First-principles data

Sc2IrSi in No. 11, Ir-193 Moessbauer spectrometry by r2SCAN → Ir Mössbauer ΔE_Q -3.32 mm/s, principal component of the electric field gradient at the iridium site -20.0 ×10²¹ V/m², EFG asymmetry (Ir) 0.68
SrIr3Ge2 in No. 191 by r2SCAN → principal component of the electric field gradient at the iridium site 10.2 ×10²¹ V/m², EFG asymmetry (Ir) 0.30
Cs3K3HgF8 in No. 166 by r2SCAN → principal component of the electric field gradient at the mercury site 6.24 ×10²¹ V/m², EFG asymmetry (Hg) 0.00, Hg quadrupolar coupling magnitude 58.4 MHz, highest Hg NQR frequency 29.2 MHz
TiNi4Ir in No. 12, Ir-193 Moessbauer spectrometry by r2SCAN → Ir Mössbauer ΔE_Q 1.65 mm/s, principal component of the electric field gradient at the iridium site 10.4 ×10²¹ V/m², EFG asymmetry (Ir) 0.41
Fe2RuBr8 in No. 12 by r²SCAN+U+rVV10 shifted to the HSE06 gap → refractive index n (λ = 589 nm) 2.04
TiMn6Si6 in No. 191 by r²SCAN + SOC → μ_orb of Mn (spins ∥ c) 0.021 Bohr magnetons, local orbital moment on Mn for spin quantisation along the a axis 0.015 Bohr magnetons
Sr2OI2 in No. 72, hole transport by HSE06 + SOC → max. power factor/τ (Seebeck magnitude ≥ 100 μV/K, T = 300 K) 7.2 ×10¹⁰ W/(m K² s)
NaMn5S8 in No. 1 by r2SCAN → m_e* (DOS) 2.8 m_e, conduction band effective density of states N_c at 300 K 1.2e+20 per cm³, energy offset of the next same-spin conduction band 0.10 eV, effective hole mass 2.3 m_e, m_dh* 3.3 m_e, valence-band effective DOS at 300 K 1.5e+20 per cm³